Formula & Symmetry & Functional & Result \\
\hline
Hf$_4$GaSiC$_2$ & P$\bar{6}$m2, #187 & r2SCAN & unscreened plasma energy of the conduction electrons 4.14 eV; minimum principal-axis bare plasma energy ħω_p,min 3.43 eV; lowest volume plasmon energy E$_p$ 19.49 eV; plasmonic quality factor −ε$_1$/ε$_2$ at 633 nm 0.11; solar absorptance α$_s$ (opaque) 46 %; VLT (10 nm film) 30 % \\
Cs$_4$RbAu$_2$H & C2/m, #12 & r2SCAN & number of 1s electrons per hydrogen atom in filled states 1.6; centre of gravity of the occupied H 1s states with respect to the Fermi energy -2.84 eV \\